Computed values

With r²SCAN+rVV10, we obtain for the reaction [C6H4N3]* + Hf(NMe2)4 → NMe2* + [C6H4N3]Hf(NMe2)3* (Hf(NMe2)4 = tetrakis(dimethylamido)hafnium) at a full inhibitor layer of benzotriazole (bound by benzotriazole + OH* → C6H4N3* + H2O; 4.2 per nm²) on amorphous HfO2 with 6.7×10¹⁴ OH/cm² (1.19 nm² surface unit cell) (remark: not checked against measurements; from a constrained structure, not a true saddle; one patch of a glass that a learned potential made) an energy of the transition state with respect to the separated reactants of 1.51 eV and an activation barrier relative to the adsorbed state of 2.37 eV. With r²SCAN+rVV10, we obtain for the reaction Ru(tmm)(CO)3 → Ru(tmm)(CO)2* + CO* (Ru(tmm)(CO)3 = tricarbonyl(trimethylenemethane)ruthenium) at a full inhibitor layer of benzenethiol (bound by PhSH → C6H5S* + ½ H2; 1.9 per nm²), less one molecule per cell, on bare Ru(0001) (1.57 nm² cell) (remark: not checked against measurements; an unconfirmed saddle; the inhibitors move aside, over an unknown barrier) an energy of the transition state with respect to the separated reactants of -3.66 eV, an activation barrier relative to the adsorbed state of 0.05 eV and a ΔETS = ETS(with inhibitor) − ETS(without inhibitor), best site on each surface of 0.28 eV. With optB88-vdW//r²SCAN+rVV10, we obtain for the reaction Hf(NMe2)4 → Hf(NMe2)3* + NMe2* (Hf(NMe2)4 = tetrakis(dimethylamido)hafnium) at a full inhibitor layer of imidazole (bound by imidazole → C3H3N2* + ½ H2; 6.1 per nm²), less one molecule per cell, on clean W(110) (1.48 nm² surface unit cell) (remark: not checked against measurements; the inhibitors move aside, over an unknown barrier) an energy of the transition state with respect to the separated reactants of 1.90 eV, an activation barrier relative to the adsorbed state of 3.18 eV, a ΔETS = ETS(with inhibitor) − ETS(without inhibitor), best site on each surface of 4.86 eV and a ΔE_rxn (separated reactants → adsorbed products) of 1.52 eV. Calculations on the reaction Ru(chd)(CO)3 → Ru(chd)(CO)2* + CO* (Ru(chd)(CO)3 = tricarbonyl(1,3-cyclohexadiene)ruthenium) at a full inhibitor layer of acetic acid (bound by AcOH → C2H3O2* + ½ H2; 6.7 per nm²), less one molecule per cell, on bare Cu(111) (1.48 nm² cell) with r²SCAN+rVV10 (remark: not checked against measurements; an unconfirmed saddle) yield an energy of the transition state with respect to the separated reactants of 1.01 eV, an activation barrier relative to the adsorbed state of 1.69 eV and a ΔETS = ETS(with inhibitor) − ETS(without inhibitor), best site on each surface of 2.06 eV. Calculations on the reaction O-H* + Mo(C6H6)2 → O-Mo(C6H6)(C6H6·H)* on TiN(111) with a full monolayer of O at the next-layer N lattice sites and 1/3 ML H bonded to O (0.93 nm² surface unit cell) with r²SCAN+rVV10 (remark: this method missed its lab check on barriers; a lower path may exist; a structure isn't fully relaxed; the path was followed in a higher electronic state) yield an energy of the transition state with respect to the separated reactants of 0.94 eV.